First-principles data

Compound; Space group; Functional; Modulus of rigidity [GPa]; Young's modulus [GPa]
orthorhombic ThCe2CaN4; Cmmm; r²SCAN; 77; 190
monoclinic Al2GaNa4Ge3O12Br; Cc; r²SCAN; 23; 61
2H-AgCoO2; P63/mmc; r2SCAN+U; 60; 162
hexagonal Sn6Mn6Tm; P6/mmm; r²SCAN; 50; 119